Simulation summary

Formula; Case; Theory; Remark; Segregation energy to the 2nd atomic layer from the 9th (negative = energetically favored) [eV]; E_seg, 9th → 3rd layer, between dimer rows (negative if favorable) [eV]; ΔE_seg (L9 → L3, sub-dimer-row site), <0 favourable [eV]; Energy change on moving the atom from the ninth to the fourth layer, between dimer rows [eV]; Energy of the atom in the fourth layer under a dimer row relative to the ninth layer [eV]; ΔE_seg (L9 → L6), <0 favourable [eV]
clean Si(001)-2×1 whose outermost atomic layer is As; neutral P atom on Si's site, surface supercell of 2.36 nm²; HSE06-D3(BJ)//r2SCAN+rVV10; "r2SCAN+rVV10 missed its lab check; its electronic state is in doubt"; 0.32; 0.30; -0.33; 0.19; -0.22; -0.01